Simulation summary

When CsRb2Na3As2 (R-3m) is calculated with PBEsol+D3(BJ), the formation energy per atom is -0.4 eV/atom.
We ran rMS-RPBEl on MoRu3Co2 (P-6m2) and found that its V/N is 13 Å³ per atom.
We ran PBEsol+SOC on BaZn2P2 (P-3m1) and found that its theoretical band gap is 0.5 eV.
When Hf3TaSe6Te2 (P2/m) is calculated with MS-B86bl, the DOS near E_F (about ±0.4 eV) is 0.291 states/eV per atom.
We ran DFT (r2SCAN) on BaCa3Ge8 (R32) (-1.5% uniaxial strain along [0001]) and found that its V/N is 25 Å³ per atom.
We ran DFT (PBEsol) on Cu3In2AlO6 (C2/m) and found that its formation energy per atom is -1.4 eV/atom.
We ran DFT (PBEsol) on NbZr5C6 (P-3m1) and found that its elastic stiffness coefficient c33 is 467.4 GPa, its elastic stiffness coefficient c44 is 193.4 GPa, its Poisson's ratio from the Hill-averaged bulk and shear moduli is 0.209, its longitudinal acoustic velocity (polycrystalline average) is 8.408 km/s, its shear sound speed (polycrystalline) is 5.098 km/s and its θ_D from the mean sound velocity is 724.5 K.
We ran DFT (r2SCAN) on SnPbGe3Si3 (Pm) (+1.6% biaxial strain in the (001) plane) and found that its frequency of the lowest Γ-point optical mode (negative values denote imaginary frequencies) is 44.86 cm⁻¹.